Calculated properties

B2 NiMn (Pm-3m), Bi substituting for Ni, 6.25% Bi / DFT-r2SCAN / density of states within about 0.4 eV of the Fermi level: 0.510 states/eV per atom / spin polarisation near the Fermi level: -39.41 % / net spin moment of the cell: 75.49 μB / largest spin moment on one atom: 3.902 μB
GeLa2MoO8 (I-4), neutral missing oxygen atom (next to 1 Ge), 24-atom cell, from the pure elements / WC (remark: doubtful: it includes the strain energy of another functional's geometry) / formation energy: 3.7 eV
Hf4FePt (P4/mcc), Al substituting for Fe, 1 in 4 / DFT-HSE06 / density of states within about 0.4 eV of the Fermi level: 0.728 states/eV per atom
ScSbO4 (I41md) / DD-RSH-CAM / computed widest gap near the Fermi level: 4.067 eV / computed gap between filled and empty levels: 4.067 eV
La2FeAlO6 (I4/m) / AM05+U (remark: not the ground state) / largest spin moment on one atom: 4.252 μB
Cs2FeF6 (cesium iron fluoride) (P-3m1), (11-20)-oriented surface, 9.1 Å film / DFT-HSE06 / electron affinity: 6.0 eV
Fe4PdNi7 (P-1), (001) surface, 12.3 Å film / DFT-r2SCAN / magnetic moment: 1.5 μB/atom
Sr-Ag-In compound Sr2Ag3In6 (P-62m) / PET-MAD-S 1.6 (machine-learned potential) / shear modulus (Hill average): 19.96 GPa / Young's modulus (Hill average): 52.85 GPa / elastic constant C11: 79.99 GPa / elastic constant C12: 38.45 GPa / elastic constant C13: 35.76 GPa / elastic constant C33: 70.53 GPa
YSc7N8 (yttrium scandium nitride) (Fm-3m), neutral missing scandium atom (site 2 of 2), 32-atom cell / optB86b-vdW / computed widest gap near the Fermi level: 0.212 eV / computed gap between filled and empty levels: 0.000 eV
MnGeN2 (manganese germanium nitride) (Pna21) / DFT-r2SCAN / largest spin moment on one atom: 4.047 μB [experiment: ordered moment = 3.5 μB (for Mn, 298 K)]
FN5Y6 (C2/m) / DFT-PBEsol / formation energy: -2.0 eV/atom
LaN2 (C2/c), (010) surface, 8.2 Å film / DFT-HSE06 / work function: 2.4 eV
AlAs2In3N2 (Cm), (010)-oriented surface, 3.6 Å film / r2SCAN+rVV10 (remark: doubtful: it includes the strain energy of another functional's geometry) / surface energy: 0.5 J/m2
TaNbSi (tantalum niobium silicide) (Fmmm), (110)-oriented surface, 6.6 Å film / DFT-r2SCAN / mean distance to the nearest neighbour: 2.607 Å / distance between the film's outermost nuclei: 4.886 Å / shortest distance between two atoms: 2.572 Å
MgYAl4 (Immm), (100) surface, 11.2 Å film / r2SCAN+rVV10 / surface energy: 1.3 J/m2
pyrite-type PdN2 (Pa-3), Sc substituting for Pd, 1 in 8 / DFT-HSE06 (remark: doubtful: it includes the strain energy of another functional's geometry) / substitution energy: -3.1 eV